Calculated properties

r2SCAN+rVV10 gives the (0001) surface of CuSiSe [P-3m1] a surface energy σ of 0.29 J/m^2.